First-principles data

According to AM05, cadmium replacing magnesium in In₇Mg (#225) (1 of 4 replaced) (remark: doubtful) has a DOS within ~0.4 eV of EF of 0.517 states/eV per atom.
According to r2SCAN, HfWPd2Si2 (Pmn21) has a DOS within ~0.4 eV of EF of 0.453 states/eV per atom.
At the PBEsol level, a neutral vacant nitrogen site in In₂Mg₄N (#141) (supercell size: 28 atoms) shows a DOS within ~0.4 eV of EF of 0.261 states/eV per atom.
At the HSE06 level, CuGePSe (#160) shows a DOS within ~0.4 eV of EF of 0.070 states/eV per atom.